Calculations on Ti6ZnSb (P-6m2) with r²SCAN+rVV10 yield a ΔHf of -0.3 eV/atom.
With r²SCAN, we obtain for Ca4IrGa12 (Im-3m) a ΔHf of -0.4 eV/atom.
Calculations on Cs11Sb3O13 (P1) with r²SCAN yield a ΔHf of -1.6 eV/atom.
With r²SCAN, we obtain for TaNi7P2 (I4/mmm) a ΔHf of -0.4 eV/atom.
With r²SCAN+rVV10, we obtain for NaSrSn3GeAs4 (R3m) a ΔHf of -0.4 eV/atom.
With r²SCAN+rVV10, we obtain for La2C2N (C2/m) a ΔHf of -0.8 eV/atom.
With r²SCAN+rVV10, we obtain for YInO2 (R-3m) a ΔHf of -2.5 eV/atom.
Calculations on Ba4Bi2InGaO12 (R-3) with r²SCAN yield a ΔHf of -2.1 eV/atom.
Calculations on Zn8SeS7 (P3m1) with r²SCAN+rVV10 yield a ΔHf of -0.9 eV/atom.
With r²SCAN, we obtain for ThHfO4 (P2/c) a ΔHf of -4.0 eV/atom.
With r²SCAN, we obtain for AgCuVO4 (Pnma) a ΔHf of -1.5 eV/atom.
Calculations on Zr4N3 (C2/m) with r²SCAN yield a ΔHf of -1.7 eV/atom.
Calculations on aluminum antimonate (AlSbO4) (I4_1md) with r²SCAN yield a ΔHf of -2.3 eV/atom.
Calculations on Sr16MnCr7W8O48 (I4/m) with r²SCAN+U yield a ΔHf of -2.8 eV/atom.
Calculations on MnIr4 (P2_1/c) with r²SCAN yield a ΔHf of -0.2 eV/atom.
Calculations on YInSe3 (Cmc2_1) with r²SCAN+rVV10 yield a ΔHf of -1.4 eV/atom.
Calculations on In3Al5O12 (Ia-3d) with r²SCAN yield a ΔHf of -2.7 eV/atom.
Measurements on ZrSi (orthorhombic) find a formation enthalpy of -35.4 kcal/mol. With r²SCAN, we obtain for zirconium monosilicide (ZrSi) (Immm) a ΔHf of -0.9 eV/atom.
With HSEsol, we obtain for Na20Ag4Ge7TeSe28 (P1) a ΔHf of -0.8 eV/atom.
With r²SCAN, we obtain for CuAl3TeS4 (P1) a ΔHf of -1.0 eV/atom.
With r²SCAN, we obtain for Hf7O13(CO3) (P21) a ΔHf of -3.5 eV/atom.
Calculations on BiSc2SbO8 (Imm2) with r²SCAN+rVV10 yield a ΔHf of -2.4 eV/atom.
With r²SCAN+rVV10, we obtain for LiScS2 (R-3m) a ΔHf of -2.0 eV/atom.
Calculations on Y3TaS7 (P63mc) with r²SCAN yield a ΔHf of -1.9 eV/atom.